formula & symmetry & case & theory & remark & result \\
\hline
B2 MnPd & - & chromium at the manganese position, 1 out of 16 & DFT (r2SCAN) & - & electronic density of states near the Fermi level (within about 0.4 eV) 0.476 states/eV per atom; spin polarization around the Fermi energy -4.47 %; net spin magnetisation per cell 0.288 μ_B; largest single-site spin moment (m_max) 4.283 μ_B \\
nickel carbide (Ni3C) & No. 167 & tantalum at the nickel position, x_Ta = 16.7% & BLYP & doubtful: the average over energy may be far from the value at the Fermi level itself, and can even change the other way & electronic density of states near the Fermi level (within about 0.4 eV) 0.572 states/eV per atom \\
intermetallic RuPtNi2 & No. 123 & - & DFT (r2SCAN) & - & electronic density of states near the Fermi level (within about 0.4 eV) 1.152 states/eV per atom \\
intermetallic Hf6CuGa2 & No. 189 & neutral gallium antisite on the hafnium site (14-fold site), 27 atoms/cell & r2SCAN-L & - & electronic density of states near the Fermi level (within about 0.4 eV) 0.813 states/eV per atom \\
A15 V3Pd & - & ruthenium at the palladium position, 1 out of 8 & mBEEF & - & electronic density of states near the Fermi level (within about 0.4 eV) 1.182 states/eV per atom \\
intermetallic HfPtNi4 & No. 216 & neutral hafnium antisite on the nickel site, 24 atoms/cell & DFT-LDA & - & electronic density of states near the Fermi level (within about 0.4 eV) 0.922 states/eV per atom \\
ordered Hf0.25Zr0.25Ti0.5NbGe & No. 38 & - & BEEF-vdW & - & electronic density of states near the Fermi level (within about 0.4 eV) 0.574 states/eV per atom \\
iridium silicide (Ir2Si) & No. 62 & tin at the silicon position, 1 out of 8 & HSEsol & - & electronic density of states near the Fermi level (within about 0.4 eV) 0.318 states/eV per atom \\
intermetallic Cu2Ag4Au2Al & No. 8 & - & DFT-LDA & - & electronic density of states near the Fermi level (within about 0.4 eV) 0.290 states/eV per atom \\
lanthanum hafnium rhodium germanide (La2HfRh4Ge3) & No. 115 & neutral native hafnium interstitial, 30 atoms/cell & optB88-vdW & - & electronic density of states near the Fermi level (within about 0.4 eV) 0.582 states/eV per atom \\
intermetallic Pd5In & No. 155 & gold at the palladium position (next to 2 In and 10 Pd), 1 out of 20 & MS-B86bl & doubtful & electronic density of states near the Fermi level (within about 0.4 eV) 0.903 states/eV per atom \\
tantalum silicide (Ta3Si2) & No. 127 & neutral oxygen interstitial defect, 30 atoms/cell & HISS & - & electronic density of states near the Fermi level (within about 0.4 eV) 0.386 states/eV per atom \\